DFT results

## Al2 Ge1 Mg1 N4 [#31]
r²SCAN results
bulk modulus: 187 GPa

## KTl15Bi4 [P4/mmm]
r2SCAN+rVV10 results
bulk modulus: 32 GPa

## manganese(II) carbodiimide (MnCN2) [#194]
r²SCAN results
bulk modulus: 103 GPa

## Ge4S5 [P-3m1]
PBEsol results
bulk modulus: 39 GPa

## mitrofanovite Pt3Te4 [#166]
r2SCAN+rVV10 results
bulk modulus: 65 GPa

## Mg4TeSe3 [R3m]
r2SCAN+rVV10 results
bulk modulus: 47 GPa

## GaCrSe2 [R-3m]
r²SCAN results
bulk modulus: 51 GPa

## Ba1 Sn1 Te2 [#166]
r²SCAN results
bulk modulus: 36 GPa

## Cd1 Ge1 In2 N4 [#31]
r²SCAN results
bulk modulus: 150 GPa

## MgGa2Se2S2 [R-3m]
r2SCAN+rVV10 results
bulk modulus: 39 GPa

## LiSn4 [P-6m2]
r²SCAN results
bulk modulus: 47 GPa

## Cu2 O4 Si1 [#141]
r2SCAN+U results
bulk modulus: 115 GPa